## 2H-AlN, complex of a Ga atom occupying an Al lattice site and a Zr atom occupying an Al lattice site, charge 0, spin 1/2, about Cs symmetry, nucleus: Ga with 4 N at 1.92 to 1.96 Å, part of the defect, 3.32 Å from the atom with the most spin
DD-PBE0 on HSE06 geometries results
quadrupole coupling eQVzz/h of ⁶⁹Ga: -8.65 MHz
net spin on the atom (in its Voronoi cell): 0.015 electrons

## B atom occupying an Ti site in amorphous Ti42C17N41, averaged over the different sites
RPBE on r2SCAN geometries results
remark: not checked against measurements; a learned potential made the glass; some hops differ from the host atom's; only 1 site gave a value; sites were chosen for an easy hop of the host's atom
binding energy to a neighbouring Ti vacancy (positive if they attract): 0.09 eV
activation energy of the vacancy hop relative to Ti's own (barrier difference less binding): 1.03 eV

## short-circuited Re(0001)/HfO2(111)/Re(0001) capacitor with a polar Pca2_1 film, film thickness: 6 cation planes, electrodes: hcp Re strained to the film, interfaces: abrupt, single domain, P reference: cubic fluorite
r2SCAN+rVV10 results
remark: not checked against measurements
lower principal strain of the electrode to fit the film (positive if tensile): -2.6 %
higher principal strain of the electrode to fit the film (positive if tensile): 0.0 %

## dissociation of adsorbed Al(CH3)2Cl2 into Al(CH3)2Cl* and Cl* on Al-terminated ZrAl3(110) (D0₂₃ structure)
r2SCAN+rVV10//rev-vdW-DF2 results
remark: the same calculation in rev-vdW-DF2 missed its lab check
activation barrier from the adsorbed reactant: 0.54 eV

## 1T-HfS2, vanadium atom occupying a Hf lattice site
r2SCAN+rVV10 results
unpaired electrons (charge +1): 0.0
unpaired electrons (charge 0): 1
unpaired electrons (charge -1): 2
local moment on the V atom (charge 0, in its PAW sphere): 1.09 μB
local moment on the V atom (charge -1, in its PAW sphere): 1.78 μB

## cubic RuTi (space group #221), vacancy-assisted Mn migration, Ti-site species + V_Ti pair, chemical-potential range cut off by elemental precipitation or spontaneous vacancies, stability against other compounds not imposed
PBEsol on r2SCAN geometries results
remark: the same calculation in r2SCAN missed its lab check; may not be converged with the cell's size; an upper bound; a lower path may be missing; diffusion in real samples may be far faster
activation energy of diffusion with equilibrium vacancies (Ru-rich): 5.00 eV
activation energy of diffusion with equilibrium vacancies (Ti-rich): 6.51 eV

## InAs(110) (bare), band of the symmetric Mo-O stretch of O bonded to In and Mo (one mode per cell) at the reacting site after the step MoO2Cl2 → MoO2Cl* + Cl*, 1.6 nm² supercell
GGA-PBEsol results
remark: the product may have lower forms
harmonic wavenumber: 891 cm-1

## dissociation of adsorbed SiH3CH3 into SiH2CH3* and H* on Si-terminated WSi2(112) (tetragonal phase) bearing 4.0 N(CH3)2 per nm², 1.24 nm² surface supercell
rev-vdW-DF2 results
remark: this method missed its lab check on clean surfaces' barriers; it binds differently on the clean surface
energy of the transition state less that on the clean surface, both relative to the gas: 0.64 eV

## HfZrO4 (space group #7), S atom occupying an O lattice site, on the O sublattice with 2 Hf and 2 Zr neighbours, average bond length 2.19 Å, total magnetization 1 μB for q = +5 and 0 μB for q = +4, in a metastable structure at q = +4
DD-r2SCAN results
remark: it has rearranged away from the named sites; one charge is never the lowest (negative U); an unsure charge correction; a lower structure may be missing; such values missed their lab check
vertical emission energy if radiative (electron capture at charge +5): 2.57 eV

## amorphous SiO2 with a surface F coverage of 4.1 nm⁻², etch step (*O)SiF3 + *Si-F → *O-*Si + SiF4(g), where the two that stay were already bonded before the step (SiF4 leaving, with a neighbour's F; once the site has reacted with 1 HF), initial d(Si-F) = 1.56, 1.57, 1.57 Å and d(Si-O) = 1.61 Å at the reacting Si, 1.61 Å bond broken, cell area 1.45 nm²
r2SCAN+rVV10 results
remark: one patch of a glass that a learned potential made; one site of one small amorphous model; the saddle covers only part of the step; the saddle may be that of another motion; the surface is metastable, as it has a lower form; charges from the smooth valence density
Bader charge of the reacting O atom at the transition state: -1.49 e
Bader charge of the reacting F atom at the transition state: -0.86 e

## perovskite SrZrO3 with 2 interstitial H and 1 Sr vacancy in 8 formula units, lowest arrangement found, stress-free, space group Pm
r2SCAN+rVV10 results
remark: not checked against measurements
effective coordination number of Zr: 5.9
largest displacement of Zr from its ideal site: 0.12 Å
largest displacement of O from its ideal site: 0.60 Å
mean bond length of H: 0.968 Å
shortest bond of H: 0.968 Å
effective coordination number of H: 1

## vitreous ZnSnO3, reaction Zn-O + HF → Zn-F + H-O of one molecule with one Zn-O bond, at one 2.07 Å bond of the attacked ZnO4 unit, selected for low transition-state energy, the leaving O bound to 3 Zn and 1 Sn at 97°, 111° and 125° from the bond
PBE0-D3(BJ) on r2SCAN+rVV10 geometries results
remark: a learned potential made the glass; the molecule falls apart with no barrier
computed gap of the cell at Γ (in the product): 3.15 eV

## orthorhombic antipolar ZrO2 (space group No. 61, Pbca) containing gallium on 6.25% of its cation sites and charge-balancing oxygen vacancies on 1.56% of its O sites, lattice-matched to the polar phase's (001) plane under +2% biaxial strain, own minimum-energy orientation, cation disorder from a single Zr30Ga2O63 SQS
GGA-PBEsol results
remark: not checked against measurements
shortest edge of the pseudocubic cell: 4.932 Å
middle edge of the pseudocubic cell: 5.142 Å
longest edge of the pseudocubic cell: 5.352 Å

## amorphous-phase InGaZnO4, metal with the most spin at an O vacancy holding one H (charge 0; with one electron trapped on metals)
r2SCAN meta-GGA results
remark: not checked against measurements; a learned potential made the glass; the isotropic part lacks core polarization; such forms are almost never the stable ones; some sites may ionize in a larger cell; some sites have a separate and much higher structure than the next lower charge's
isotropic ⁶⁷Zn hyperfine coupling (mean over 4 sites where that is Zn): 313 MHz
isotropic ⁶⁷Zn hyperfine coupling (lowest of 4 sites where that is Zn): 130 MHz
isotropic ⁶⁷Zn hyperfine coupling (highest of 4 sites where that is Zn): 391 MHz
scatter (1σ) of the isotropic ⁶⁷Zn hyperfine coupling (over 4 sites where that is Zn): 124 MHz

## Cl-substituted a-HfO2 that started with 6.7 OH per nm², with 1.7 Cl per nm² replacing OH, recoil ejection of Hf from the surface, kick along the outward normal to the Hf atom, which has 6 Hf-O and 1 Hf-Cl bonds to the surface and lies 3.57 Å below the highest atom, 1.19 nm² cell at 0 K, one trajectory after a recoil of 12.68 eV, the departing fragment being the kicked atoms with any ligands that hung on them, less any that have broken away
r2SCAN molecular dynamics results
remark: may be off, as the trajectory didn't conserve energy well; a learned potential made the glass
rise of the departing fragment (at 14.8 fs): 0.53 Å
rise of the departing fragment (at 31.3 fs): 1.01 Å
rise of the departing fragment (at 53.8 fs): 1.50 Å
rise of the departing fragment (at 89.8 fs): 2.01 Å
rise of the departing fragment (at 151.3 fs): 2.50 Å
rise of the departing fragment (at 238.3 fs): 3.00 Å

## paratellurite (TeO2), Rh atom occupying a Te lattice site
G0W0 from r2SCAN + r2SCAN relaxation energies results
remark: less sure for a partly filled d or f shell; the host's gap may be too narrow; not converged with the cell's size; not checked against measurements
transition level above valence band (0/-1): 1.48 eV
transition level above valence band (-1/-2): 2.75 eV
transition level above valence band (-2/-3): 3.16 eV

## wurtzite GaN, Rh interstitial, charge +1, spin 1, about C3v symmetry, nucleus: Rh with 6 N at 2.22 to 2.43 Å and 6 Ga at 2.29 to 2.61 Å, part of the defect and with the most spin
HSE06 hybrid DFT results
remark: transition-metal guests' couplings missed their lab check; the orbital term is left out, and may be large
principal ¹⁰³Rh hyperfine value (smallest in size): 55.5 MHz
principal ¹⁰³Rh hyperfine value (middle in size): 55.5 MHz
principal ¹⁰³Rh hyperfine value (largest in size): 62.1 MHz
core-polarization part of the isotropic ¹⁰³Rh hyperfine coupling: 14.2 MHz

## La/Nb-codoped HfO2 in the antipolar Pbca phase, 6.25 cation% La and 6.25 cation% Nb, lattice-matched to the polar phase's (001) plane under -2% biaxial strain, own minimum-energy orientation, cation disorder from a single Hf28La2Nb2O64 SQS
HSE06 on r2SCAN+rVV10 geometries results
remark: not checked against measurements
highest filled level relative to the polar Pca21 film's (aligned at the anions): -0.06 eV
lowest empty level relative to the polar Pca21 film's (aligned at the anions): -0.16 eV

## amorphous Al2O3 surface model (OH coverage = 7.2 nm⁻²), band of the O-H stretch of OH bonded to Al (the higher in wavenumber of 2 such; one mode per cell) at the reacting site before the step O-H* + HfCl4 → O-HfCl3* + HCl, 1.1 nm² supercell
rev-vdW-DF2 results
remark: one small patch, and a learned potential made the glass; other bonds also changed, which the equation doesn't show
mean length of the stretching bonds: 0.966 Å

## RuAl(110) bearing 1.0 Cl per nm² on the terrace, etch step *Ru + *Cl → RuCl(g) (the Ru is an adatom, and takes Cl from the terrace), surface unit cell of 1.00 nm²
r2SCAN+rVV10 results
remark: not checked against measurements; r2SCAN+rVV10's magnetism here may be an artefact
activation barrier: 0.31 eV

## V_Ga near the Al2SiO5/GaN(0001) interface, interface 2: N-polar GaN(000-1) against Al2SiO5, site 1.5 Å into GaN with 4 N neighbours
HSE06 hybrid DFT results
remark: one site in one model; this method missed its lab check
transition level above valence band of GaN (-1/-2): 2.04 eV
transition level below conduction band of GaN (-1/-2): 1.17 eV
transition level above valence band of amorphous Al2SiO5 (-1/-2): 2.99 eV
transition level below conduction band of amorphous Al2SiO5 (-1/-2): 2.73 eV

## diamond-cubic Ge, complex of a substitutional As impurity and a substitutional C impurity, M_tot = 0 μ_B at q = +1, M_tot = 1 μ_B at q = 0
DD-r2SCAN results
remark: the pair isn't bound at some charges
mass-weighted displacement ΔQ between the charge states (+1/0): 5.46 amu^½ Å
largest displacement of an atom between the charge states (+1/0): 0.60 Å

## clean platinum (111) surface, reaction NMe2* → NMe* + CH3* (ligand's decomposition on a metal; following HNMe2 → NMe2* + H), surface cell area 1.07 nm²
r2SCAN+rVV10 results
remark: not checked against measurements; its electronic state is in doubt; the initial surface has a lower form
reaction energy: -0.41 eV
reaction energy (to the product, at the best site found): -0.81 eV

## a shorted capacitor of polar (Pca21) Hf0.5Zr0.5O2 (001) between RuAl(110) electrodes, 8 cation planes thick, ordered alloy, CsCl-type RuAl strained to fit the film, abrupt single-domain model, polarization counted from cubic fluorite, with 1/2 O removed and 1/2 F added for each outermost cation at its top interface, polarized toward the top interface
r2SCAN+rVV10 results
remark: not checked against measurements
out-of-plane electric field in the film (negative if it opposes the polarization): 3.2 MV/cm

## tetragonal SnO2 (space group #136), rutile-type, pulled along [001] with all other stress components at zero
r2SCAN meta-GGA results
lowest phonon frequency (over a small supercell's wavevectors without the translations, negative if imaginary, at 15% tensile strain): 2.12 THz
lowest phonon frequency (over a small supercell's wavevectors without the translations, negative if imaginary, at 20% tensile strain): 0.62 THz

## Si(100)-(2×1) with Br-saturated dimers (1 Br on each dimer Si), one impact of a neutral 50 eV Ar atom, incident at 75° from the normal, on a line that passes 1.18 Å from Br 2.1 Å above the top and 0.66 Å from Br 2.1 Å above the top, slab at 0 K, at the moment of the greatest force on the projectile
r2SCAN+rVV10 on r2SCAN geometries results
remark: not checked against measurements; one trajectory, not a mean
potential energy (relative to the slab at rest and the projectile far away): 8.11 eV

## reaction Ir(cod)(Cp)* + O* → Ir(cod)* + cyclo[CH(O)CHCHCHCH]* on Ir(211), cod: 1,5-cyclooctadiene
harmonic transition-state theory on rev-vdW-DF2 results
remark: this method missed its lab check on barriers; an adsorbate's ring lies on the surface, and has nearly left its metal; the saddle is only one stage's, and another may be higher; the barrier may be far too high, as the path may not begin at the reactant's lowest pose; DFT didn't follow the whole path
log10 of the forward rate constant in s⁻¹ (200 °C, per site at unit coverages): -16.5
log10 of the forward rate constant in s⁻¹ (300 °C, per site at unit coverages): -11.5
log10 of the forward rate constant in s⁻¹ (400 °C, per site at unit coverages): -8.0

## cubic Y2O3, complex of an Al atom occupying an Y lattice site and an Al atom occupying an Y lattice site, charge -1, spin 1/2, on the Y site with 6 O at a mean 2.28 Å and the Y site with 6 O at a mean 2.28 Å, about C1 symmetry, nucleus: Al with 4 O at 1.82 to 1.86 Å, part of the defect, 3.26 Å from the atom with the most spin
HSE06 hybrid DFT results
remark: the isotropic part lacks core polarization
isotropic ²⁷Al hyperfine coupling a: 28.7 MHz
axial ²⁷Al hyperfine coupling b (A∥ = a + 2b): 0.64 MHz

## MgO/ZnO superlattice (rock salt, (110) orientation), 2 and 2 cation planes in turn, stress-free, space group Pmmn, pseudocubic axes a ≤ b, single domain at 0 K and fixed strain
r2SCAN+rVV10 with PBEsol's Born charges and ε∞ results
remark: not checked against measurements; r2SCAN+rVV10 misses the rise in permittivity seen in real (Be,Mg)O films
mean static permittivity: 14.7
static permittivity normal to the layers: 13.7
static permittivity along a: 14.9
static permittivity along b: 15.0
static permittivity along c: 14.3

## short-circuited Mo(110)/ZrO2(001)/Mo(110) capacitor with a polar Pca2_1 film, 8 cation planes thick, bcc Mo strained to fit the film, abrupt single-domain model, polarization counted from cubic fluorite, with 1/2 N added for each outermost cation at its top interface, polarized toward the top interface
r2SCAN+rVV10 results
remark: not checked against measurements
out-of-plane polarization in the film's middle as a share of the bulk's: 88 %

## C (space group Fd-3m), Pd on C's site, in its lowest form at each charge
HSE06 hybrid DFT results
relaxation volume (charge -1, Fermi level at the valence band top): 13.3 Å³
relaxation volume (charge -1, Fermi level at the conduction band bottom): 12.4 Å³
slope of the formation energy with tensile biaxial strain in the (001) plane (charge -1, Fermi level at the valence band top): -687 meV/%
slope of the formation energy with tensile strain under uniaxial stress along [110] (charge -1, Fermi level at the valence band top): -340 meV/%

## F out-diffusion at Si-terminated IrSi(011), axes b < a < c, outward move of the weakest-bound F from an adlayer of 5.1 atoms/nm² (4 per cell), from its most stable site no more than 2.15 Å below the surface to the most stable surface site, other F atoms left on the surface
rev-vdW-DF2 results
remark: not checked against measurements; a host atom moved far off its site; a lower route may have been missed
overall barrier (without zero-point energy): 1.75 eV
zero-point correction to the barrier: -0.01 eV
rate prefactor (300 °C): 4e+12 s⁻¹